With BEEF-vdW on rescaled rev-vdW-DF2 geometries, we obtain for O out-diffusion at the Co/Si-terminated CoSi2(110) surface (1.2 O atoms/nm², from its most stable site 2.15 to 4.3 Å deep to that up to 2.15 Å deep) (remark: not checked against measurements; not the effective barrier, as the route passes a lower minimum that would trap the atom) an energy of the saddle point relative to the starting site (without zero-point energy) of 0.76 eV. With rev-vdW-DF2, we obtain for B diffusion into the Ni/Si-terminated NiSi(111) surface (axes b < a < c, 1.3 B atoms/nm², from its most stable site up to 2.15 Å deep to that 2.15 to 4.3 Å deep) (remark: not checked against measurements; the saddle leads to a state with a displaced host atom; not the effective barrier, as the route passes a lower minimum that would trap the atom) an energy of the saddle point relative to the starting site (without zero-point energy) of 1.11 eV. With r2SCAN+rVV10 on rescaled rev-vdW-DF2 geometries, we obtain for P diffusion into the Al/Sc-terminated Al3Sc(111) surface (1.1 P atoms/nm², from its most stable site up to 2.15 Å deep to that 2.15 to 4.3 Å deep) (remark: not checked against measurements; a host atom moved far off its site; metastable, as a structure with a displaced host atom lies over 1 eV lower; the saddle leads to a state with a displaced host atom; not the effective barrier, as the route passes a lower minimum that would trap the atom) an energy of the saddle point relative to the starting site (without zero-point energy) of 1.28 eV. With BEEF-vdW on rescaled rev-vdW-DF2 geometries, we obtain for diffusion of F toward the bulk at the Al-terminated θ-CuAl2(001) surface (the most weakly bound atom of an adsorbed layer of 5.5 F atoms/nm² (4 per cell), with the others left on the surface, from its most stable site up to 2.15 Å deep to that 2.15 to 5 Å deep) (remark: not checked against measurements; not the effective barrier, as the route passes a lower minimum that would trap the atom) an energy of the saddle point relative to the starting site (without zero-point energy) of 1.45 eV. With RPBE on rescaled rev-vdW-DF2 geometries, we obtain for penetration of atomic boron into the scandium-terminated (010) surface of ScSi (axes c < a < b, 1.7 B atoms/nm², from its most stable site up to 2.15 Å deep to that 2.15 to 4.3 Å deep) (remark: not checked against measurements; run without spin, though it may be magnetic; metastable, as a structure with a displaced host atom lies over 1 eV lower; the saddle leads to a state with a displaced host atom; not the effective barrier, as the route passes a lower minimum that would trap the atom) an energy of the saddle point relative to the starting site (without zero-point energy) of 0.72 eV. Calculations on N out-diffusion at Al-terminated NiAl(100) (the most weakly bound atom of an adsorbed layer of 10.6 N atoms/nm² (7 per cell), with the others left on the surface, from its most stable site up to 2.15 Å deep to that on the surface) with r2SCAN+rVV10 on rescaled rev-vdW-DF2 geometries (remark: not checked against measurements; metastable, as a structure with another adatom moved lies lower; not the effective barrier, as the route passes a lower minimum that would trap the atom) yield an energy of the saddle point relative to the starting site (without zero-point energy) of 3.66 eV. Calculations on O out-diffusion at Al-terminated Al3Ta(110) (1.4 O atoms/nm², from its most stable site 2.15 to 5 Å deep to that up to 2.15 Å deep) with r2SCAN+rVV10 on rescaled rev-vdW-DF2 geometries (remark: not checked against measurements; not the effective barrier, as the route passes a lower minimum that would trap the atom) yield an energy of the saddle point relative to the starting site (without zero-point energy) of 0.58 eV. With RPBE on rescaled rev-vdW-DF2 geometries, we obtain for P out-diffusion at Al-terminated RuAl(100) (1.4 P atoms/nm², from its most stable site 2.15 to 4.3 Å deep to that on the surface) (remark: not checked against measurements; metastable, as a structure with a displaced host atom lies over 1 eV lower; the saddle leads to a state with a displaced host atom; not the effective barrier, as the route passes a lower minimum that would trap the atom) an energy of the saddle point relative to the starting site (without zero-point energy) of 0.08 eV.